DFT results

Within r2SCAN+rVV10, RbFe2Cl2F5 (Cmcm) is found to have a shear modulus of 19.2 GPa and a Young's modulus of 47.8 GPa.
Within DFT (PBE), Y2AuIn (Fm-3m) is found to have a shear modulus of 26.7 GPa and a Young's modulus of 71 GPa.
Zr3Nb6Ga (P4/mmm) was studied in DFT (PBE), where its shear modulus equals 17 GPa and its Young's modulus equals 49 GPa.
Within DFT (PBE), Mn₂SmSiC (Cmcm) is found to have a shear modulus of 85 GPa and a Young's modulus of 213 GPa.
Within DFT (PBE), Ga₂Ni₃Tb₃ (Cmcm) is found to have a shear modulus of 20.4 GPa and a Young's modulus of 57 GPa.
Within DFT (r2SCAN), HgPbCs₂F₆ (Fm-3m) is found to have a shear modulus of 4 GPa and a Young's modulus of 12 GPa.
Within DFT (r2SCAN), GaZnCa (P6₃/mmc) is found to have a shear modulus of 38 GPa and a Young's modulus of 91 GPa.
L12 Pt₃Hf was studied in DFT (PBE), where its shear modulus equals 110.5 GPa and its Young's modulus equals 286 GPa.
Zr₂MgH₆ (P-3m1) was studied in DFT (PBE), where its shear modulus equals 41 GPa and its Young's modulus equals 108 GPa.
Within DFT (PBE), VSiB (Cmcm) is found to have a shear modulus of 188 GPa and a Young's modulus of 440 GPa.
Within DFT (PBE), β-Be₃N₂ is found to have a shear modulus of 174 GPa and a Young's modulus of 411 GPa.
Within DFT (r2SCAN), ZrCo4P2 (P42/mnm) (no spin) is found to have a shear modulus of 106 GPa and a Young's modulus of 277 GPa.
LaNi2Zn (R-3m) was studied in DFT (PBE), where its shear modulus equals 34.6 GPa and its Young's modulus equals 93 GPa.
Within DFT (r2SCAN), PtRhKSb₂ (P4/nmm) is found to have a shear modulus of 8 GPa and a Young's modulus of 21 GPa.
Within DFT (r2SCAN), Tc₂SrBaO₆ (P4/mmm) is found to have a shear modulus of 100 GPa and a Young's modulus of 254 GPa.
Within DFT (r2SCAN), PdRhEu (Imma) is found to have a shear modulus of 46 GPa and a Young's modulus of 123 GPa.
Within DFT (r2SCAN), CuFeNaAs₂ (I-4m2) is found to have a shear modulus of 13.3 GPa and a Young's modulus of 34.9 GPa.
PaCu2Ge2 (C2/m) was studied in DFT (r2SCAN), where its shear modulus equals 57.9 GPa and its Young's modulus equals 150 GPa.
Within DFT (r2SCAN), Be₂NiCo (P4/mmm) is found to have a shear modulus of 138.7 GPa and a Young's modulus of 341 GPa.
Within DFT (r2SCAN), RhRuLaP₂ (P4/nmm) is found to have a shear modulus of 49 GPa and a Young's modulus of 130 GPa.
TaInS₂ (P6₃/mmc) was studied in DFT (r2SCAN), where its shear modulus equals 29 GPa and its Young's modulus equals 74 GPa.
TlCsCl₃ (Fm-3m) was studied in DFT (r2SCAN), where its shear modulus equals 7 GPa and its Young's modulus equals 18 GPa.
Within DFT (PBE), Nb₂B₅ (C2/m) is found to have a shear modulus of 232 GPa and a Young's modulus of 538 GPa.
Within DFT (r2SCAN), Lu₇P₃S₆ (P-31m) is found to have a shear modulus of 49 GPa and a Young's modulus of 117 GPa.